Computed values

Al2Ga2Sb3P [P3m1, trigonal] was studied in DFT-LDA (remark: doubtful: it includes the strain energy of another functional's geometry), where its energy of mixing from GaAlP2 and GaAlSb2 in the P3m1 structure equals 39.60 meV/atom.